Computed values

compound & case & functional & remark & result \\
\hline
interstitially incorporated H close to where an amorphous HfO₂ film meets a single layer of MoS₂ & on the a-HfO₂ side, 0.2 Å from interface 1, bonds: 1 O at charge +1, 1 Hf at charge -1 & r2SCAN+rVV10 & one site in one model; one charge is only metastable; the same calculation in HSE06 missed its lab check & transition level above valence band of monolayer MoS2 (+1/-1) 2.28 eV \\
the aqueous cleavage of the Si-Si bond of SiH3-SiH3 (a cluster model of silicon) by water (helped by HF) & 3 further explicit waters, etchant at 1 mol/L, direct path with no adduct & ωB97M-V/SMD//B3LYP-D4 & this method missed its lab check & Gibbs energy of the reactant complex relative to the separated reactants (25 °C) 28.3 kJ/mol; Gibbs energy of the transition state relative to the separated reactants (Si-O forms, Si-Si breaks and 5 H transfers, 25 °C) 137.4 kJ/mol; Gibbs energy of the product complex relative to the separated reactants (25 °C) -48.3 kJ/mol \\
transition state of the gas-phase protolysis Pt(CH3)2(cod) + HCl → Pt(CH3)(cod)Cl + CH4 & singlet path; cod: 1,5-cyclooctadiene & ωB97X-D3(BJ) & - & Pt-C distance (breaking bond) 2.22 Å; Pt-C Mayer bond order (breaking bond) 0.55; H-Cl distance (breaking bond) 1.66 Å; H-Cl Mayer bond order (breaking bond) 0.43; Pt-Cl distance (forming bond) 3.10 Å; Pt-Cl Mayer bond order (forming bond) 0.21 \\
densified amorphous SiO2 & reaction Si-O + HF → Si-F + H-O of one molecule with one Si-O bond, at one 1.62 Å bond picked as typical, with the attacked Si bonded to 4 O, and the leaving O to 2 Si at an angle of 139° to the bond, with the molecule beside it, before it reacts & r2SCAN+rVV10 & the glass is a bond-switching model & Bader charge of the attacked Si 3.27 e; Bader charge of the leaving O -1.64 e; Bader charge of the molecule's F -0.79 e; Bader charge of the transferred H 0.77 e \\